{"formula": "zinc-blende AlAs", "case": "zinc atom occupying an aluminum lattice site, net charge -1 per defect, number density 1 x 10^20/cm^3, scattering by free charge carriers excluded", "xc": "HSE06 (partly with r2SCAN force constants) + T-matrix and Boltzmann transport", "remark": "the same calculation in r2SCAN missed its lab check on dopants that give free carriers; the defect's scattering is probably a little low", "κ_lat at room temperature with boundary scattering (L = 20 nm) [W/(m K)]": 7.60, "κ_lat at room temperature with boundary scattering (L = 100 nm) [W/(m K)]": 17.0, "κ_lat at room temperature with boundary scattering (L = 1000 nm) [W/(m K)]": 32.8}
{"formula": "tetragonal (P42/nmc) ZrO2 with Al on 6.25% of the cation sites and compensating vacancies on 1.56% of the O sites", "case": "clamped to the polar phase's (001) plane at -1% biaxial strain, in its own lowest orientation, one quasi-random Zr30Al2O63 cell", "xc": "GGA-PBEsol", "remark": "not checked against measurements", "tr(ε∞)/3": 5.42}
{"formula": "H₂O₂-mediated cleavage of the Zr–N bond in aqueous solution (O–O bond preserved, oxidised zirconium nitride surface modelled as a ZrF₃-NHZr(OH)₃ cluster)", "case": "3 additional explicit water molecules, 1 M etchant, pathway in which the metal first binds the incoming group", "xc": "ωB97M-V/SMD//B3LYP-D4", "remark": "this method missed its lab check; the change with temperature is unreliable; the metal has fewer neighbors than in many solids, so may react far more easily than its film; the metal may hold too few waters; ωB97M-V's barriers on metals are below measured ones; forms with a further bridge, which can be much lower, were left out", "Gibbs free energy barrier at 80 °C (largest rise from the reactants or any preceding minimum) [kJ mol⁻¹]": 52.7, "log10 of the reaction rate per bond in 1/s from the Eyring equation at 80 °C with 1 M etchant": 5.1}
{"formula": "TiN(001)/a-HfO₂/TiN(001) stack with 5.2 extra O atoms per nm²", "case": "Hf atom (bonded to 5 O at 1.88 to 2.15 Å; bonded to the added O; 3.4 Å into the amorphous HfO2 from the electrode's outer plane) at interstitial O (4.3 Å into the amorphous HfO2 from the electrode's outer plane) in a stack", "xc": "LAK ΔSCF on r2SCAN geometries", "remark": "atoms' shifts narrowly missed their lab check; one small model of the interface; the stack has a lower, rebuilt form; includes a wider rearrangement of the stack; atoms move off their sites; the shift's zero is unsure by a few tenths of an eV; the frozen core made Hf's shifts 21% too large in test molecules", "ΔEB(Hf 4f) relative to the mean EB 3 to 5.5 Å from the metal in amorphous HfO₂ without the defect [eV]": -0.65}